Simulation summary

According to r2SCAN meta-GGA, Mg2Ir5SnB2 (P4/mbm) has a spectral reflectance R(λ) at 450 nm of 45 %, a spectral reflectance R(λ) at 550 nm of 48 %, a spectral reflectance R(λ) at 633 nm of 46 % and a spectral reflectance R(λ) at 650 nm of 47 %.
At the r2SCAN meta-GGA level, BaIr2B2 (I4/mmm) shows a spectral reflectance R(λ) at 450 nm of 35 %, a spectral reflectance R(λ) at 550 nm of 36 %, a spectral reflectance R(λ) at 633 nm of 33 % and a spectral reflectance R(λ) at 650 nm of 33 %.